crystal  space group  functional  result
monoclinic Tl₃SeBr  C2/m, #12  DFT-HSE06  calculated band gap 0.77 eV
CaMg2BiP  P3m1  r²SCAN+rVV10  energy above hull 65 meV/atom; cohesive energy 3.24 eV/atom; density 4.30 g/cm³; formation energy with spin-orbit coupling -0.844 eV/atom
KMgH9C2O10  P-1  DFT-r2SCAN  elastic constant (C24) -23.2 GPa; elastic constant (C25) 6.2 GPa; elastic constant (C26) -7.0 GPa; elastic constant (C34) -19.3 GPa; elastic constant (C35) 7.9 GPa; elastic constant (C36) -6.0 GPa
orthorhombic RuLa₂Si₃  Fmmm, #69  DFT-r2SCAN  field gradient Vzz (Ru) 15.6 ×10²¹ V/m²; field gradient's asymmetry (Ru) 0.16; quadrupole coupling size (Ru) 173 MHz; highest NQR line (Ru) 51.7 MHz